When a vacancy on the fluorine sublattice (V_F) in alpha-CaF2 (q = -1) is calculated with DFT (r2SCAN) (remark: such values missed their lab check, which had only other elements), the mean initial-state Ca 2p binding energy shift of 4 atoms at 2.3 Å from the defect centre, relative to the pristine crystal is -0.88 eV, the mean initial-state F 1s binding energy shift of 6 atoms at 2.8 Å from the defect centre, relative to the pristine crystal is -0.64 eV and the mean initial-state F 1s binding energy shift of 6 atoms at 3.9 Å from the defect centre, relative to the pristine crystal is -0.51 eV.